Calculated properties

formula	space group	system	expt.	theory	remark	result
hexagonal antiperovskite Ba3NSb	-	-	-	r²SCAN	-	average volume per atom 33.3 Å³ per atom
Al2In2P3As	Amm2	keeping the In2Al2P3Sb lattice	-	HISS	-	theoretical smallest direct gap 2.156 eV
alpha-GaTe	-	+3% uniaxial deformation along [010]	-	r2SCAN+D3(BJ)	-	longest Te–X distance (X = first-shell neighbor) 2.701 Å; average Poisson strain -0.922 %
SnRuSc2	P4/mmm	-	-	GGA-PBEsol	-	elastic Debye temperature θD 290.4 K
Al3GaAs2PSb	Pm	(001) biaxial strain, ε = +1%	-	HSE	-	average volume per atom 24.2 Å³ per atom
CaI2	R-3m	-	-	HSE06+D3(BJ)	-	theoretical smallest direct gap 5.211 eV
MgAgSe2O6	C2/m	+1.2% uniaxial strain along [100]	-	HSE	-	theoretical VBM–CBM gap 0.00 eV
HfRuAl2	F-43m	-	-	LDA	-	frequency of the lowest Γ-point optical mode (negative values denote imaginary frequencies) 153.8 cm^-1
KN3	R-3m	-	KN3 (I4/mcm): formation enthalpy -0.33 kcal/mol	PET-OMAD-S (machine-learned potential)	-	formation energy per atom -0.25 eV/atom
PtTiSi	F-43m	-	-	LDA	-	average volume per atom 16.3 Å³ per atom
Ag2SrBaGe6	Amm2	-	-	optB88-vdW	-	theoretical VBM–CBM gap 0.00 eV
Sc6IrRuPt4	C2/m	-	-	HISS	doubtful: the cells may differ in a second way, such as a distortion that only some of them made, so their differences needn't come from the stated change	density of states within about 0.4 eV of the Fermi energy 0.338 states/eV per atom; enthalpy of mixing ΔH_mix from the P-3m1 end members Sc3RuPt2 and Sc3IrPt2 -1.061 meV/atom
Hg3CdO4	Pm	(010) biaxial strain, ε = +2%	-	optB86b-vdW	-	theoretical smallest direct gap 0.854 eV
elpasolite LuNaCs2Br6	Fm-3m	-	-	N12	-	Voigt–Reuss–Hill shear modulus 8.61 GPa; Hill Young's modulus EH 21.79 GPa; elastic stiffness coefficient c11 31.05 GPa; elastic stiffness coefficient c12 7.70 GPa; elastic stiffness coefficient c44 7.01 GPa
RhRuZrSc	F-43m	-	-	r2SCAN+SOC	-	density of states within about 0.2 eV of the Fermi energy 0.332 states/eV per atom
Ti6Ga2C	P4/mmm	-	-	GGA-PBEsol	-	elastic stiffness coefficient c33 199.7 GPa; elastic stiffness coefficient c44 86.70 GPa; Poisson's ratio (Hill) 0.259; vL (polycrystal) 6.760 km/s; isotropic aggregate VS 3.854 km/s; elastic Debye temperature θD 520.2 K
L12-ordered Pt3Co	-	-	-	GGA-PBEsol	-	theoretical VBM–CBM gap 0.00 eV
CdMgSi2S6	R3	-	-	r²SCAN	-	average volume per atom 18.4 Å³ per atom
MgHfN2	R-3m	-1.5% uniaxial strain along [0001]	-	OFR2	-	elastic strain energy 2.915 meV/atom; longitudinal stress in uniaxial tension (+) or compression (−) -5.482 GPa
Cu2NiSc3	Cmmm	-	-	PET-OMat-S (machine-learned potential)	-	average volume per atom 16.7 Å³ per atom
ZrHf3N2	Amm2	keeping the ZrTi3N2 lattice	-	HISS	-	density of states within about 0.2 eV of the Fermi energy 0.289 states/eV per atom
HgMn4STe4	R3m	keeping the Mg4HgSTe4 lattice	-	r²SCAN	-	largest single-site spin moment (m_max) 4.654 μ_B
CdAsSe3	R-3	-	-	rVV10	-	elastic stiffness coefficient c33 34.44 GPa; elastic stiffness coefficient c44 9.08 GPa; Poisson's ratio (Hill) 0.300
BaSiClF5	I4mm	-	-	PET-MAD-S 1.6+D3(BJ) (machine-learned potential)	-	formation energy per atom -3.46 eV/atom